Relaxed structures from a DFT study of the reaction O-SiH2(SiH3)* + H2O → O-SiH2(OH)* + SiH4 (co-reactant's ligand exchange; following O-H* + Si3H8 → O-SiH2(SiH3)* + SiH4; the grafted Si is bonded to one O of the surface) on α-cristobalite SiO2(101) with 4.9 single silanols per nm²

They can include metastable forms, forms that only their symmetry keeps from distorting, and reference structures, such as a clean host or a free molecule. Many lattices were held, and may come from another functional. Learned potentials proposed many of the starting structures, and made any amorphous part.

A slab (22 H, 65 O and 34 Si atoms), relaxed in r2SCAN+rVV10 with the first 40 atoms held:
121
Lattice="12.8567 0 0 -2.0524 12.6918 0 0 0 25" pbc="T T F"
H 7.08 2.814 6
H 3.353 5.987 6
H -0.375 9.16 6
H 8.755 12.333 6
H 1.73 0.184 6.474
H 10.859 3.357 6.474
H 7.132 6.53 6.474
H 3.405 9.703 6.474
O 5.86 1.102 7.332
O 2.133 4.275 7.332
O 11.262 7.448 7.332
O 7.535 10.621 7.332
Si 6.589 2.542 7.355
Si 2.862 5.715 7.355
Si -0.866 8.888 7.355
Si 8.264 12.061 7.355
Si 2.254 0.294 7.843
O 9.266 0.518 7.774
Si 11.383 3.467 7.843
O 5.539 3.691 7.774
Si 7.656 6.64 7.843
O 1.812 6.864 7.774
Si 3.929 9.813 7.843
O 10.942 10.037 7.774
O 0 2.816 7.898
O 9.129 5.989 7.898
O 5.402 9.162 7.898
O 1.675 12.335 7.898
Si 5.232 0.017 8.345
O 2.383 1.84 8.29
Si 1.505 3.19 8.345
O 11.512 5.013 8.29
Si 10.634 6.363 8.345
O 7.785 8.186 8.29
Si 6.907 9.536 8.345
O 4.058 11.358 8.29
O 7.806 2.577 8.414
O 4.078 5.75 8.414
O 0.351 8.923 8.414
O 9.48 12.096 8.414
Si 10.779 11.239 8.846
Si 9.109 1.722 8.852
O 10.41 2.677 8.864
Si 5.378 4.893 8.856
O 6.681 5.848 8.864
Si 1.644 8.063 8.851
O 2.953 9.014 8.868
O -0.772 12.19 8.867
O 5.259 0.632 9.837
O 1.554 3.842 9.817
O 10.683 7.02 9.814
O 6.918 10.129 9.851
O 1.374 7.492 10.335
O 10.557 10.664 10.338
O 8.943 1.161 10.358
O 5.2 4.317 10.356
O 0.166 2.108 11.2
O 9.23 5.331 11.189
Si 4.648 0.382 11.306
Si 0.902 3.549 11.257
Si 10.023 6.741 11.251
Si 6.302 9.911 11.33
O 1.848 11.636 11.323
O 5.497 8.514 11.383
O 3.605 1.568 11.649
O -0.159 4.714 11.606
O 9.003 7.938 11.608
O 5.329 11.154 11.669
Si 1.93 7.62 11.85
Si -1.748 10.84 11.848
Si 9.461 1.384 11.879
Si 5.691 4.524 11.889
O 3.398 6.967 11.905
O -0.284 10.181 11.984
O 10.931 0.759 12.103
O 7.174 3.918 12.108
O 9.578 2.951 12.26
Si 8.714 4.312 12.346
O 5.791 6.08 12.296
O 2.059 9.168 12.308
O -1.608 12.395 12.262
O 5.829 0.441 12.409
Si 12.486 1.094 12.352
O 2.062 3.581 12.383
O 11.183 6.738 12.377
Si 4.872 7.415 12.409
O 7.498 9.923 12.429
Si 1.242 10.558 12.364
Si -0.373 5.848 12.744
O 8.422 0.625 12.85
Si 3.382 2.726 12.762
O 4.664 3.705 12.837
O 0.917 6.817 12.831
Si 8.825 9.065 12.754
O 10.091 10.063 12.836
Si 5.114 12.299 12.79
O -0.139 1.796 13.808
O 8.928 5.047 13.794
O 1.375 11.269 13.827
O 4.722 7.951 13.904
H 0.769 1.76 14.144
H 9.83 4.992 14.147
O 3.013 2.057 14.203
O -0.752 5.137 14.162
H 8.688 7.36 14.19
O 8.635 8.327 14.203
O 4.926 11.61 14.228
H -0.392 4.255 14.321
H 3.549 1.311 14.495
H 5.389 8.364 14.497
H 1.091 10.777 14.603
H 7.268 8.883 15.287
H 5.592 0.463 15.704
H 3.194 8.928 15.728
O 6.392 9.028 15.697
Si 4.378 11.919 15.741
H 6.392 8.473 16.484
Si 3.088 10.143 16.567
H 1.649 10.543 16.612
H 5.531 12.188 16.634
H 3.478 9.823 17.966

A slab (22 H, 65 O and 34 Si atoms), relaxed in r2SCAN+rVV10 with the first 40 atoms held:
121
Lattice="12.8567 0 0 -2.0524 12.6918 0 0 0 25" pbc="T T F"
H 7.08 2.814 6
H 3.353 5.987 6
H -0.375 9.16 6
H 8.755 12.333 6
H 1.73 0.184 6.474
H 10.859 3.357 6.474
H 7.132 6.53 6.474
H 3.405 9.703 6.474
O 5.86 1.102 7.332
O 2.133 4.275 7.332
O 11.262 7.448 7.332
O 7.535 10.621 7.332
Si 6.589 2.542 7.355
Si 2.862 5.715 7.355
Si -0.866 8.888 7.355
Si 8.264 12.061 7.355
Si 2.254 0.294 7.843
O 9.266 0.518 7.774
Si 11.383 3.467 7.843
O 5.539 3.691 7.774
Si 7.656 6.64 7.843
O 1.812 6.864 7.774
Si 3.929 9.813 7.843
O 10.942 10.037 7.774
O 0 2.816 7.898
O 9.129 5.989 7.898
O 5.402 9.162 7.898
O 1.675 12.335 7.898
Si 5.232 0.017 8.345
O 2.383 1.84 8.29
Si 1.505 3.19 8.345
O 11.512 5.013 8.29
Si 10.634 6.363 8.345
O 7.785 8.186 8.29
Si 6.907 9.536 8.345
O 4.058 11.358 8.29
O 7.806 2.577 8.414
O 4.078 5.75 8.414
O 0.351 8.923 8.414
O 9.48 12.096 8.414
Si 9.109 1.722 8.849
Si 10.779 11.239 8.847
O 10.409 2.679 8.863
Si 5.377 4.891 8.859
O 6.68 5.849 8.865
Si 1.644 8.065 8.85
O 2.955 9.013 8.869
O -0.772 12.19 8.867
O 5.286 0.629 9.84
O 1.55 3.841 9.818
O 10.663 7.022 9.817
O 6.906 10.123 9.851
O 8.952 1.15 10.35
O 1.375 7.5 10.337
O 10.555 10.666 10.339
O 5.199 4.315 10.359
O 0.154 2.111 11.2
O 9.208 5.343 11.199
Si 4.653 0.356 11.297
Si 0.902 3.546 11.259
Si 10.012 6.745 11.26
Si 6.309 9.921 11.336
O 1.841 11.617 11.267
O 5.53 8.514 11.452
O 3.608 1.543 11.629
O -0.153 4.713 11.616
O 8.999 7.944 11.644
O 5.319 11.152 11.67
Si 1.933 7.623 11.849
Si -1.731 10.848 11.843
Si 9.466 1.387 11.868
Si 5.684 4.503 11.897
O 3.4 6.966 11.9
O -0.266 10.193 11.961
O 10.929 0.752 12.114
O 7.169 3.902 12.113
O 9.587 2.955 12.233
Si 8.709 4.306 12.348
O 5.775 6.057 12.317
O 2.076 9.169 12.316
Si 1.258 10.56 12.348
O -1.598 12.403 12.254
O 5.802 0.388 12.439
Si 12.484 1.094 12.355
O 2.07 3.565 12.378
O 11.18 6.734 12.377
Si 4.868 7.396 12.434
O 7.53 9.99 12.407
Si -0.373 5.851 12.748
O 8.41 0.643 12.832
Si 3.379 2.689 12.752
O 4.659 3.671 12.837
O 0.916 6.822 12.826
Si 8.833 9.102 12.757
O 10.119 10.068 12.84
Si 5.12 12.298 12.798
O -0.141 1.793 13.811
O 8.925 5.013 13.804
O 1.376 11.273 13.809
O 4.704 7.895 13.948
H 0.769 1.758 14.145
H 9.831 4.978 14.148
O 3.004 1.984 14.174
O -0.743 5.149 14.171
O 8.57 8.44 14.232
H 3.4 1.121 14.349
H -0.381 4.27 14.336
H 8.631 7.478 14.305
O 5 11.634 14.264
H 5.323 8.484 14.431
H 1.79 10.752 14.51
H 7.184 9.233 15.054
H 2.053 7.368 15.345
O 6.297 9.531 15.339
H 2.844 9.655 15.468
Si 5.958 11.13 15.494
H 7.219 11.903 15.503
Si 2.572 8.415 16.245
H 5.17 11.296 16.727
H 3.826 8.002 16.909
H 1.55 8.747 17.267

A slab (22 H, 65 O and 34 Si atoms), relaxed in r2SCAN+rVV10 with the first 40 atoms held:
121
Lattice="12.8567 0 0 -2.0524 12.6918 0 0 0 25" pbc="T T F"
H 7.08 2.814 6
H 3.353 5.987 6
H -0.375 9.16 6
H 8.755 12.333 6
H 1.73 0.184 6.474
H 10.859 3.357 6.474
H 7.132 6.53 6.474
H 3.405 9.703 6.474
O 5.86 1.102 7.332
O 2.133 4.275 7.332
O 11.262 7.448 7.332
O 7.535 10.621 7.332
Si 6.589 2.542 7.355
Si 2.862 5.715 7.355
Si -0.866 8.888 7.355
Si 8.264 12.061 7.355
Si 2.254 0.294 7.843
O 9.266 0.518 7.774
Si 11.383 3.467 7.843
O 5.539 3.691 7.774
Si 7.656 6.64 7.843
O 1.812 6.864 7.774
Si 3.929 9.813 7.843
O 10.942 10.037 7.774
O 0 2.816 7.898
O 9.129 5.989 7.898
O 5.402 9.162 7.898
O 1.675 12.335 7.898
Si 5.232 0.017 8.345
O 2.383 1.84 8.29
Si 1.505 3.19 8.345
O 11.512 5.013 8.29
Si 10.634 6.363 8.345
O 7.785 8.186 8.29
Si 6.907 9.536 8.345
O 4.058 11.358 8.29
O 7.806 2.577 8.414
O 4.078 5.75 8.414
O 0.351 8.923 8.414
O 9.48 12.096 8.414
Si 9.105 1.721 8.847
Si 1.654 8.068 8.846
O 10.41 2.672 8.868
Si 5.375 4.89 8.852
O 6.68 5.844 8.866
O 2.955 9.024 8.865
Si 10.78 11.238 8.851
O -0.775 12.195 8.867
O 5.287 0.66 9.823
O 1.5 3.829 9.831
O 10.676 6.98 9.837
O 6.924 10.171 9.831
O 8.907 1.134 10.34
O 5.149 4.292 10.335
O 1.471 7.491 10.338
O 10.584 10.661 10.348
O 1.774 11.668 11.194
Si 4.62 0.385 11.259
O 0.128 2.162 11.314
Si 0.893 3.597 11.307
O 9.218 5.325 11.262
Si 10.036 6.723 11.294
O 5.566 8.463 11.282
Si 6.306 9.9 11.295
O 3.597 1.581 11.606
O 9.018 7.935 11.628
O -0.121 4.782 11.708
O 5.27 11.086 11.667
Si 9.422 1.334 11.857
Si 5.693 4.46 11.852
Si 1.999 7.702 11.854
Si -1.749 10.838 11.87
O 7.166 3.816 11.986
O 3.459 7.048 12.048
O 10.889 0.693 12.066
O -0.272 10.221 12.055
O 5.836 6.018 12.244
O 2.147 9.271 12.227
O 9.563 2.89 12.262
Si 8.68 4.248 12.347
Si 1.266 10.617 12.322
O -1.629 12.403 12.27
O 5.771 0.368 12.399
Si 12.423 1.072 12.367
O 2.097 3.606 12.384
O 11.184 6.729 12.43
Si 4.999 7.396 12.372
O 7.493 9.95 12.395
O 8.386 0.558 12.83
Si 3.386 2.707 12.753
O 4.683 3.669 12.842
Si -0.302 5.95 12.837
O 0.94 6.981 12.818
Si 8.8 9.067 12.764
O 10.085 10.048 12.842
Si 5.063 12.247 12.774
O 8.827 4.891 13.83
O 1.441 11.318 13.789
O 12.523 1.692 13.887
O 5.13 8.007 13.866
H 0.562 1.894 14.197
O 3.019 1.977 14.164
H 6.021 8.103 14.226
O 8.451 8.377 14.197
H 2.281 11.145 14.231
O 4.836 11.611 14.241
H 3.313 1.063 14.264
O -0.35 5.393 14.339
H 9.395 4.37 14.427
H 8.844 7.515 14.375
H 8.643 11.695 14.51
H 11.834 4.758 14.645
H 11.273 2.722 14.712
O 10.783 3.44 15.167
Si 5.657 11.272 15.636
H 9.826 0.938 15.658
Si 7.826 12.146 15.658
H 5.688 9.805 15.833
H 10.769 3.196 16.097
H 4.878 11.862 16.755
H 8.477 11.711 16.923

A slab (22 H, 65 O and 34 Si atoms), relaxed in r2SCAN+rVV10 with the first 40 atoms held:
121
Lattice="12.8567 0 0 -2.0524 12.6918 0 0 0 25" pbc="T T F"
H 7.08 2.814 6
H 3.353 5.987 6
H -0.375 9.16 6
H 8.755 12.333 6
H 1.73 0.184 6.474
H 10.859 3.357 6.474
H 7.132 6.53 6.474
H 3.405 9.703 6.474
O 5.86 1.102 7.332
O 2.133 4.275 7.332
O 11.262 7.448 7.332
O 7.535 10.621 7.332
Si 6.589 2.542 7.355
Si 2.862 5.715 7.355
Si -0.866 8.888 7.355
Si 8.264 12.061 7.355
Si 2.254 0.294 7.843
O 9.266 0.518 7.774
Si 11.383 3.467 7.843
O 5.539 3.691 7.774
Si 7.656 6.64 7.843
O 1.812 6.864 7.774
Si 3.929 9.813 7.843
O 10.942 10.037 7.774
O 0 2.816 7.898
O 9.129 5.989 7.898
O 5.402 9.162 7.898
O 1.675 12.335 7.898
Si 5.232 0.017 8.345
O 2.383 1.84 8.29
Si 1.505 3.19 8.345
O 11.512 5.013 8.29
Si 10.634 6.363 8.345
O 7.785 8.186 8.29
Si 6.907 9.536 8.345
O 4.058 11.358 8.29
O 7.806 2.577 8.414
O 4.078 5.75 8.414
O 0.351 8.923 8.414
O 9.48 12.096 8.414
Si 9.105 1.721 8.846
Si 1.653 8.067 8.845
O 10.41 2.672 8.869
Si 5.375 4.89 8.852
O 6.68 5.844 8.866
O 2.955 9.024 8.865
Si 10.78 11.238 8.851
O -0.775 12.195 8.867
O 5.288 0.658 9.824
O 1.499 3.831 9.83
O 10.676 6.98 9.837
O 6.925 10.17 9.832
O 8.907 1.134 10.339
O 5.152 4.292 10.336
O 1.466 7.488 10.335
O 10.585 10.661 10.348
O 1.782 11.664 11.2
Si 4.626 0.382 11.263
O 0.137 2.157 11.309
Si 0.897 3.594 11.307
O 9.226 5.322 11.264
Si 10.041 6.722 11.296
O 5.574 8.46 11.286
Si 6.311 9.897 11.298
O 3.602 1.576 11.612
O 9.021 7.932 11.633
O -0.122 4.774 11.715
O 5.274 11.082 11.672
Si 2.002 7.694 11.849
Si 9.427 1.332 11.855
Si 5.699 4.457 11.852
Si -1.743 10.835 11.869
O 7.173 3.813 11.982
O 3.463 7.037 12.03
O -0.266 10.216 12.048
O 10.896 0.69 12.055
O 5.842 6.014 12.247
O 2.152 9.262 12.225
O 9.57 2.887 12.262
Si 8.686 4.244 12.348
Si 1.272 10.608 12.323
O -1.624 12.4 12.27
O 5.779 0.368 12.4
Si 12.429 1.069 12.363
O 2.103 3.605 12.381
O 11.192 6.73 12.428
Si 4.999 7.389 12.369
O 7.5 9.947 12.397
O 8.394 0.554 12.829
Si 3.39 2.707 12.755
O 4.69 3.665 12.842
Si -0.299 5.947 12.84
O 0.948 6.971 12.818
Si 8.806 9.065 12.767
O 10.093 10.045 12.841
Si 5.07 12.245 12.778
O 8.83 4.884 13.832
O 1.443 11.3 13.795
O 12.523 1.691 13.882
O 5.107 7.996 13.866
H 0.562 1.888 14.197
O 3.014 1.984 14.166
H 5.99 8.098 14.241
O 8.462 8.38 14.203
H 2.275 11.112 14.245
O 4.848 11.613 14.248
H 3.338 1.083 14.292
O -0.351 5.4 14.345
H 9.402 4.364 14.428
H 8.858 7.519 14.385
H 8.652 11.704 14.498
H 11.277 2.723 14.71
H 11.838 4.761 14.653
O 10.79 3.439 15.171
H 9.82 0.956 15.618
Si 5.677 11.272 15.636
Si 7.838 12.164 15.644
H 5.722 9.804 15.825
H 10.766 3.182 16.098
H 4.899 11.844 16.764
H 8.501 11.757 16.913

A slab (22 H, 65 O and 34 Si atoms), relaxed in r2SCAN+rVV10 with the first 40 atoms held:
121
Lattice="12.8567 0 0 -2.0524 12.6918 0 0 0 25" pbc="T T F"
H 7.08 2.814 6
H 3.353 5.987 6
H -0.375 9.16 6
H 8.755 12.333 6
H 1.73 0.184 6.474
H 10.859 3.357 6.474
H 7.132 6.53 6.474
H 3.405 9.703 6.474
O 5.86 1.102 7.332
O 2.133 4.275 7.332
O 11.262 7.448 7.332
O 7.535 10.621 7.332
Si 6.589 2.542 7.355
Si 2.862 5.715 7.355
Si -0.866 8.888 7.355
Si 8.264 12.061 7.355
Si 2.254 0.294 7.843
O 9.266 0.518 7.774
Si 11.383 3.467 7.843
O 5.539 3.691 7.774
Si 7.656 6.64 7.843
O 1.812 6.864 7.774
Si 3.929 9.813 7.843
O 10.942 10.037 7.774
O 0 2.816 7.898
O 9.129 5.989 7.898
O 5.402 9.162 7.898
O 1.675 12.335 7.898
Si 5.232 0.017 8.345
O 2.383 1.84 8.29
Si 1.505 3.19 8.345
O 11.512 5.013 8.29
Si 10.634 6.363 8.345
O 7.785 8.186 8.29
Si 6.907 9.536 8.345
O 4.058 11.358 8.29
O 7.806 2.577 8.414
O 4.078 5.75 8.414
O 0.351 8.923 8.414
O 9.48 12.096 8.414
Si 10.782 11.24 8.85
Si 9.107 1.722 8.853
O 10.41 2.675 8.865
Si 5.377 4.893 8.859
O 6.681 5.848 8.865
Si 1.644 8.063 8.85
O 2.954 9.013 8.869
O -0.772 12.194 8.867
O 5.268 0.652 9.826
O 1.545 3.837 9.819
O 10.689 7.012 9.816
O 6.901 10.128 9.855
O 1.371 7.483 10.33
O 8.932 1.165 10.361
O 5.192 4.33 10.364
O 10.586 10.674 10.35
O 0.122 2.129 11.208
O 9.207 5.336 11.188
Si 10.012 6.741 11.244
O 1.818 11.625 11.232
Si 4.618 0.37 11.271
Si 0.884 3.559 11.257
Si 6.286 9.893 11.334
O 5.487 8.492 11.376
O 3.57 1.551 11.614
O -0.16 4.739 11.602
O 8.997 7.95 11.575
O 5.302 11.125 11.698
Si 1.917 7.628 11.847
Si 9.43 1.395 11.887
Si 5.66 4.521 11.907
O 3.377 6.961 11.93
Si -1.753 10.868 11.873
O 10.895 0.77 12.133
O 7.149 3.928 12.129
O -0.282 10.245 12.068
O 9.545 2.959 12.276
O 5.749 6.07 12.347
O 2.072 9.185 12.262
Si 1.268 10.579 12.349
O -1.643 12.425 12.283
O 5.78 0.406 12.394
Si 12.449 1.121 12.369
O 2.046 3.575 12.382
Si 8.69 4.327 12.353
O 11.158 6.739 12.383
Si 4.849 7.42 12.426
O 7.48 9.9 12.434
Si 3.354 2.693 12.745
Si -0.387 5.864 12.747
Si 8.823 9.058 12.74
O 8.379 0.628 12.848
O 4.636 3.672 12.833
O 0.888 6.852 12.832
O 10.073 10.071 12.829
Si 5.075 12.293 12.791
O -0.174 1.839 13.817
O 8.917 5.072 13.793
O 1.468 11.263 13.819
O 4.705 8.01 13.905
H 9.821 5.016 14.141
H 8.705 7.315 14.14
H 0.734 1.8 14.153
O 2.985 1.979 14.165
O -0.755 5.135 14.158
O 8.661 8.283 14.175
H 3.351 1.099 14.318
H -0.433 4.232 14.281
H 2.294 11.042 14.266
O 4.856 11.667 14.263
H 5.392 8.461 14.445
H 8.326 11.503 14.679
H 7.356 8.861 15.193
O 6.495 9.189 15.531
Si 5.398 12.089 15.773
H 10.262 0.898 15.874
Si 7.739 12.18 15.86
H 6.868 0.73 16.099
H 6.4 8.828 16.418
H 4.818 11.117 16.729
H 8.23 11.513 17.094

A slab (22 H, 65 O and 34 Si atoms), relaxed in r2SCAN+rVV10 with the first 40 atoms held:
121
Lattice="12.8567 0 0 -2.0524 12.6918 0 0 0 25" pbc="T T F"
H 7.08 2.814 6
H 3.353 5.987 6
H -0.375 9.16 6
H 8.755 12.333 6
H 1.73 0.184 6.474
H 10.859 3.357 6.474
H 7.132 6.53 6.474
H 3.405 9.703 6.474
O 5.86 1.102 7.332
O 2.133 4.275 7.332
O 11.262 7.448 7.332
O 7.535 10.621 7.332
Si 6.589 2.542 7.355
Si 2.862 5.715 7.355
Si -0.866 8.888 7.355
Si 8.264 12.061 7.355
Si 2.254 0.294 7.843
O 9.266 0.518 7.774
Si 11.383 3.467 7.843
O 5.539 3.691 7.774
Si 7.656 6.64 7.843
O 1.812 6.864 7.774
Si 3.929 9.813 7.843
O 10.942 10.037 7.774
O 0 2.816 7.898
O 9.129 5.989 7.898
O 5.402 9.162 7.898
O 1.675 12.335 7.898
Si 5.232 0.017 8.345
O 2.383 1.84 8.29
Si 1.505 3.19 8.345
O 11.512 5.013 8.29
Si 10.634 6.363 8.345
O 7.785 8.186 8.29
Si 6.907 9.536 8.345
O 4.058 11.358 8.29
O 7.806 2.577 8.414
O 4.078 5.75 8.414
O 0.351 8.923 8.414
O 9.48 12.096 8.414
Si 9.105 1.721 8.849
Si 1.654 8.069 8.841
O 10.411 2.672 8.867
Si 5.375 4.89 8.851
O 6.679 5.845 8.867
O 2.955 9.024 8.867
Si 10.779 11.237 8.854
O -0.774 12.194 8.867
O 5.279 0.66 9.824
O 1.506 3.819 9.835
O 10.683 6.978 9.838
O 6.928 10.175 9.829
O 8.904 1.141 10.343
O 5.145 4.295 10.334
O 1.469 7.482 10.33
O 10.587 10.656 10.35
O 1.759 11.686 11.21
Si 4.619 0.395 11.267
O 0.146 2.151 11.338
Si 0.906 3.58 11.312
O 9.233 5.307 11.252
Si 10.029 6.712 11.289
O 5.572 8.472 11.281
Si 6.314 9.909 11.296
O 3.607 1.6 11.621
O 9.017 7.922 11.629
O -0.11 4.779 11.695
O 5.275 11.091 11.665
Si 5.708 4.467 11.844
Si 2.024 7.711 11.83
Si 9.428 1.341 11.86
Si -1.751 10.831 11.876
O 10.893 0.693 12.046
O 7.173 3.812 11.964
O 3.474 7.044 12.03
O -0.271 10.21 12.057
O 5.856 6.027 12.228
O 2.16 9.277 12.197
O 9.563 2.892 12.278
Si 1.265 10.616 12.324
O -1.633 12.392 12.278
O 5.773 0.371 12.402
Si 12.421 1.065 12.395
O 2.106 3.629 12.393
Si 8.681 4.251 12.36
O 11.189 6.718 12.427
Si 5.014 7.397 12.365
O 7.502 9.949 12.394
O 8.391 0.56 12.828
Si 3.399 2.731 12.763
O 4.693 3.696 12.844
Si -0.284 5.968 12.779
O 0.967 6.985 12.812
Si 8.799 9.053 12.769
O 10.09 10.028 12.844
Si 5.069 12.251 12.776
O 8.792 4.925 13.821
O 1.446 11.274 13.807
O 12.493 1.67 13.908
O 5.116 7.997 13.866
O 3.032 2.034 14.187
H 5.997 8.119 14.241
O 8.451 8.35 14.194
H 2.3 11.119 14.228
O 4.843 11.612 14.24
H 0.521 1.814 14.271
O -0.383 5.375 14.301
H 8.76 7.445 14.329
H 3.404 1.163 14.363
H 9.369 4.426 14.465
H 8.654 11.76 14.529
H 0.378 5.567 14.856
H 10.841 2.811 14.969
H 11.302 4.259 15.053
O 10.572 3.671 15.321
H 9.767 1.053 15.55
Si 5.684 11.315 15.636
Si 7.819 12.269 15.641
H 5.77 9.848 15.831
H 4.874 11.87 16.75
H 8.461 11.918 16.935

A slab (20 H, 64 O and 34 Si atoms), relaxed in r2SCAN+rVV10 with the first 40 atoms held:
118
Lattice="12.8567 0 0 -2.0524 12.6918 0 0 0 25" pbc="T T F"
H 7.08 2.814 6
H 3.353 5.987 6
H -0.375 9.16 6
H 8.755 12.333 6
H 1.73 0.184 6.474
H 10.859 3.357 6.474
H 7.132 6.53 6.474
H 3.405 9.703 6.474
O 5.86 1.102 7.332
O 2.133 4.275 7.332
O 11.262 7.448 7.332
O 7.535 10.621 7.332
Si 6.589 2.542 7.355
Si 2.862 5.715 7.355
Si -0.866 8.888 7.355
Si 8.264 12.061 7.355
Si 2.254 0.294 7.843
O 9.266 0.518 7.774
Si 11.383 3.467 7.843
O 5.539 3.691 7.774
Si 7.656 6.64 7.843
O 1.812 6.864 7.774
Si 3.929 9.813 7.843
O 10.942 10.037 7.774
O 0 2.816 7.898
O 9.129 5.989 7.898
O 5.402 9.162 7.898
O 1.675 12.335 7.898
Si 5.232 0.017 8.345
O 2.383 1.84 8.29
Si 1.505 3.19 8.345
O 11.512 5.013 8.29
Si 10.634 6.363 8.345
O 7.785 8.186 8.29
Si 6.907 9.536 8.345
O 4.058 11.358 8.29
O 7.806 2.577 8.414
O 4.078 5.75 8.414
O 0.351 8.923 8.414
O 9.48 12.096 8.414
Si 10.778 11.24 8.846
Si 9.109 1.72 8.851
O 10.409 2.677 8.865
Si 5.377 4.891 8.854
O 6.68 5.848 8.866
Si 1.647 8.066 8.851
O 2.955 9.017 8.87
O -0.771 12.19 8.868
O 5.266 0.629 9.838
O 1.557 3.847 9.815
O 10.655 7.009 9.823
O 6.921 10.147 9.842
O 8.944 1.138 10.348
O 5.183 4.304 10.347
O 1.409 7.508 10.349
O 10.556 10.667 10.337
O 0.172 2.113 11.196
O 9.222 5.341 11.244
Si 4.661 0.376 11.308
Si 0.908 3.554 11.256
Si 10.01 6.755 11.279
O 5.5 8.502 11.32
Si 6.308 9.908 11.316
O 1.857 11.632 11.33
O 3.616 1.561 11.646
O -0.148 4.721 11.609
O 9.005 7.959 11.648
O 5.308 11.13 11.669
Si -1.75 10.847 11.846
Si 9.473 1.366 11.864
Si 5.697 4.494 11.873
Si 1.929 7.638 11.874
O 3.406 7.004 12
O -0.284 10.177 11.972
O 10.944 0.742 12.087
O 7.17 3.869 12.069
O 9.586 2.932 12.229
Si 12.494 1.093 12.343
O 5.81 6.059 12.26
O -1.583 12.403 12.251
O 5.84 0.432 12.411
O 2.073 3.582 12.378
Si 8.702 4.281 12.36
O 11.195 6.743 12.38
Si 4.928 7.405 12.368
O 2.059 9.182 12.361
O 7.486 9.92 12.42
Si 1.228 10.571 12.373
O 8.443 0.596 12.84
Si 3.385 2.717 12.758
O 4.663 3.703 12.838
Si -0.372 5.848 12.753
O 0.918 6.826 12.841
Si 8.825 9.089 12.804
O 10.089 10.097 12.843
Si 5.124 12.288 12.786
O -0.146 1.799 13.8
O 8.829 4.926 13.843
O 1.334 11.302 13.83
O 5.084 7.967 13.885
H 0.763 1.78 14.136
O 3.017 2.029 14.191
O -0.715 5.13 14.171
H 9.721 5.073 14.185
O 4.909 11.632 14.233
H -0.448 4.207 14.271
H 4.311 8.35 14.313
O 8.728 8.445 14.282
H 3.452 1.193 14.392
H 8.08 7.75 14.428
H 1.038 10.81 14.602
H 3.006 8.91 15.616
H 6.494 10.215 15.675
Si 5.315 11.112 15.726
Si 3.44 9.983 16.562
H 5.625 12.272 16.599
H 2.28 10.905 16.697
H 3.695 9.348 17.878

A slab (18 H, 65 O and 33 Si atoms), relaxed in r2SCAN+rVV10 with the first 40 atoms held:
116
Lattice="12.8567 0 0 -2.0524 12.6918 0 0 0 25" pbc="T T F"
H 7.08 2.814 6
H 3.353 5.987 6
H -0.375 9.16 6
H 8.755 12.333 6
H 1.73 0.184 6.474
H 10.859 3.357 6.474
H 7.132 6.53 6.474
H 3.405 9.703 6.474
O 5.86 1.102 7.332
O 2.133 4.275 7.332
O 11.262 7.448 7.332
O 7.535 10.621 7.332
Si 6.589 2.542 7.355
Si 2.862 5.715 7.355
Si -0.866 8.888 7.355
Si 8.264 12.061 7.355
Si 2.254 0.294 7.843
O 9.266 0.518 7.774
Si 11.383 3.467 7.843
O 5.539 3.691 7.774
Si 7.656 6.64 7.843
O 1.812 6.864 7.774
Si 3.929 9.813 7.843
O 10.942 10.037 7.774
O 0 2.816 7.898
O 9.129 5.989 7.898
O 5.402 9.162 7.898
O 1.675 12.335 7.898
Si 5.232 0.017 8.345
O 2.383 1.84 8.29
Si 1.505 3.19 8.345
O 11.512 5.013 8.29
Si 10.634 6.363 8.345
O 7.785 8.186 8.29
Si 6.907 9.536 8.345
O 4.058 11.358 8.29
O 7.806 2.577 8.414
O 4.078 5.75 8.414
O 0.351 8.923 8.414
O 9.48 12.096 8.414
Si 9.11 1.722 8.847
O 10.409 2.679 8.864
Si 5.378 4.892 8.854
O 6.679 5.85 8.865
Si 1.649 8.065 8.852
O 2.955 9.017 8.869
Si 10.777 11.238 8.853
O -0.773 12.189 8.867
O 5.265 0.625 9.841
O 1.542 3.839 9.82
O 10.671 7.018 9.816
O 6.896 10.163 9.836
O 8.942 1.149 10.345
O 1.436 7.486 10.346
O 10.543 10.671 10.347
O 5.193 4.312 10.352
O 0.137 2.128 11.22
O 9.174 5.368 11.194
Si 9.986 6.768 11.248
Si 4.61 0.386 11.295
Si 0.883 3.566 11.261
O 5.46 8.542 11.326
Si 6.264 9.952 11.304
O 1.755 11.672 11.29
O 3.596 1.606 11.607
O -0.164 4.749 11.599
O 8.979 7.98 11.585
O 5.275 11.176 11.667
Si 9.44 1.403 11.865
Si 5.675 4.517 11.886
Si 1.911 7.668 11.882
Si 11.064 10.846 11.872
O -0.324 10.202 12.017
O 10.9 0.771 12.124
O 7.153 3.916 12.128
O 3.385 7.044 12.095
O 9.571 2.974 12.212
Si 8.697 4.324 12.345
O 5.783 6.087 12.258
O 2.042 9.223 12.298
O -1.651 12.405 12.278
O 5.762 0.417 12.432
Si 12.455 1.11 12.37
O 2.046 3.604 12.387
O 11.14 6.748 12.382
Si 4.917 7.441 12.385
O 7.449 9.964 12.402
Si 1.198 10.604 12.382
Si 3.36 2.73 12.749
Si -0.403 5.874 12.741
O 8.369 0.674 12.82
O 4.632 3.728 12.841
O 0.87 6.869 12.831
Si 8.755 9.08 12.756
O 10.036 10.065 12.848
Si 5.083 12.329 12.794
O -0.171 1.818 13.822
O 8.927 5.019 13.804
O 5.027 8.044 13.904
O 1.353 11.258 13.857
H 9.833 4.971 14.145
H 0.734 1.772 14.166
O 3.001 2.01 14.166
O -0.763 5.15 14.155
O 8.403 8.334 14.158
H 3.387 1.141 14.333
H -0.415 4.26 14.296
H 8.73 7.434 14.276
H 5.923 8.152 14.255
O 4.99 11.69 14.258
H 1.904 10.727 14.47
H 3.621 9.087 14.806
O 3.281 9.872 15.27
Si 4.462 10.966 15.61
H 5.619 10.295 16.236
H 3.829 11.966 16.487
